compound; space group; method; lowest optical phonon at the zone centre (negative if imaginary) [cm⁻¹]
Mg2CuAlS4; I-42m; PBEsol; 87.02
BaCu3InS4; Ama2, no. 40; PET-OMat-S (machine-learned potential); 20.49